the calcium cadmium antimonide CaCd$_2$Sb$_2$ (space group P$\bar{3}$m1, no. 164) was studied in HSE06@PBE (remark: doubtful: the step to a band edge, which was taken from another method's bands, may not hold here), where its calculated min. direct gap equals 0.649 eV.